| crystal | system | theory | remark | binding energy (positive if they attract) (Ba_Hf(0) + H_i(+1) → Ba_Hf–H_i(+1)) [eV] |
|---|---|---|---|---|
| baddeleyite-type HfO2 | Ba-H pair (Ba_Hf–H_i) | DFT (r2SCAN) | the host may rearrange around Ba_Hf–H_i(+1); the host may rearrange around Ba_Hf(0) | 0.45 |